{"formula": "tetragonal NaCuSe", "sg": "P4/nmm, no. 129", "xc": "DD-RSH-CAM with spin-orbit coupling", "calculated excess of the least direct gap over the band gap by DD-RSH-CAM [eV]": 0.00}
{"formula": "tetragonal ZrNbCo2Sn2", "sg": "P-4m2, no. 115", "xc": "PBEsol", "remark": "the magnetic order is undecided", "largest atomic moment [μB]": 0.16, "magnetisation [T]": 0.05, "size of the spin polarisation at Fermi level [%]": 23, "lead of parallel spins over the best other order [meV per magnetic atom]": 1}
{"formula": "MgUHf2N4", "sg": "I4/mmm", "xc": "r2SCAN", "formation energy [eV per atom]": -1.59}
{"formula": "orthorhombic AcMoO3", "sg": "Pnma, no. 62", "xc": "r2SCAN+U", "density [g/cm³]": 8.75, "energy above competing phases [meV/atom]": -105}
{"formula": "KPtSe", "sg": "P-6m2", "xc": "r2SCAN", "formation energy [eV per atom]": -0.67}
{"formula": "tetragonal SrLa3Al8", "sg": "P-4m2, no. 115", "xc": "r2SCAN", "formation energy [eV per atom]": -0.48}
{"formula": "triclinic KMoS2", "sg": "P-1, no. 2", "xc": "r2SCAN", "density [g/cm³]": 4.23, "cohesive energy [eV/atom]": 4.14}
{"formula": "tetragonal ZrMn2P2", "sg": "I4/mmm, no. 139", "case": "double counting: fixed, kelvin: 600", "xc": "PBEsol+DMFT at 600 K with a fixed double counting", "magnetic ions' share of the states at the poorer edge of the gap by DMFT, taken as 0 if there is no gap or a wide band sets it [%]": 0.0}
{"formula": "rhombohedral sodium nickel fluoride", "sg": "R3c, no. 161", "xc": "r2SCAN+U", "largest altermagnetic splitting [eV]": 0.10, "lead of the best altermagnetic order over the best other [meV per magnetic atom]": 13.9}
{"formula": "tetragonal vanadium(III) oxyfluoride", "sg": "P41212, no. 92", "xc": "r2SCAN", "largest atomic moment [μB]": 1.52, "magnetisation [T]": 0.71, "lead of parallel spins over the best other order [meV per magnetic atom]": 36}
{"formula": "trigonal BaSr2As2", "sg": "P-3m1, no. 164", "xc": "the RPA on formation and cohesion (on PBEsol's orbitals)", "remark": "from grey As", "formation energy by the RPA [eV per atom]": -1.27}
{"formula": "monoclinic NaAgF4", "sg": "C2/m, no. 12", "xc": "HSE06", "calculated band gap [eV]": 3.54}